DFT results

Compound	Case	Functional	Remark	Shift in Si 2p3/2 binding energy from Si bonded to 2 H and 2 N in gas-phase SiH2(NEt2)2 [eV]
Si(100)-(2×1):H,OH with one of each on every dimer and all OH along the same edge of the row	Si atom (in C4H12NSi; bonded to 2 H and N, and to O of the surface) of the adsorbed product of the step O-H* + SiH2(NEt2)2 → O-SiH2(NEt2)* + HNEt2, coverage 0.85 per nm²	PBEsol ΔSCF on r2SCAN+rVV10 geometries	not checked against measurements; the surface is metastable, as it has a lower form; the product may have lower forms	-0.08